First-principles data

[HSE06-D3(BJ)//r2SCAN+rVV10] F-covered SiO2(0001) (α-quartz, 9.7 F/nm²), etch step (*O)SiF3 + ClF3(g) → *OClF2 + SiF4(g) (ClF3 breaking the last Si-O back bond; once the site has reacted with 1 HF), 1.44 nm² cell (remark: r2SCAN+rVV10 missed its lab check on barriers; a higher saddle may lie on the way; a lower path may exist; the saddle covers only a later part of the step; the saddle covers only part of the step): energy barrier for the back reaction from the adsorbed product complex = 1.84 eV